DFT results

rutile SnO2 (P42/mnm), As on Sn's site, charge +1 | r2SCAN meta-GGA (remark: such values missed their lab check, which had only other elements) | mean initial-state Sn 3d binding energy shift of 2 atoms at 3.2 Å from the defect centre, relative to the pristine crystal 0.58 eV | mean initial-state Sn 3d binding energy shift of 3 atoms at 3.7 Å from the defect centre, relative to the pristine crystal 0.38 eV